## Ra₃Sr₂CaSe₃Te₃ (space group Cm)
AM05 results
hole conductivity effective mass (directional harmonic mean): 0.426 m_0
alloy formation enthalpy from the R3m parent compounds RaSrSeTe and RaCaSeTe: 3.589 meV per atom

## HfTaNb₇ (space group Cm)
DFT-LDA results
density of states within about 0.4 eV of the Fermi energy: 1.421 states/eV per atom